- low-density a-InGaZnO4 (ρ = 5.53 g/cm³), In atom (bonded to 6 O; 2.90 Å from the defect) at an O vacancy holding two H (charge +2; as one H on metal and a hydroxyl; the missing O was bonded to 2 In, 1 Ga and 1 Zn; nearest metals Ga at 1.7 Å, Zn at 2.0 Å, In at 2.6 Å, In at 2.9 Å and Ga at 3.1 Å): r²SCAN (remark: such values missed their lab check, which had only other elements; a learned potential made the glass) quadrupole coupling C_Q of ¹¹⁵In -200 MHz, field-gradient asymmetry η 0.85